formula; space group; case; method; wavenumber of the lowest-lying optical phonon at the Brillouin zone centre (negative if imaginary) [cm-1]
ScInN2; P4/mmm; -1.5% uniaxial strain along [001]; DFT (PBEsol); 149.8
PdRuSi; P-62m, hexagonal; -; PET-OMat-S (machine-learned potential); 53.51